With DFT-LDA, we obtain for a bilayer of GaSe-type GaInSe2 (Se-In-Ga-Se from the bottom) on GaSe-type GaInSe2 (Se-Ga-In-Se from the bottom) sliding from AbbA BccB to AbbA CaaC stacking (stacking listed bottom to top, anions in uppercase) (remark: the same calculation in r2SCAN+rVV10 missed its lab check) a width of a shear domain wall (Frenkel-Kontorova model) of 3.84 nm.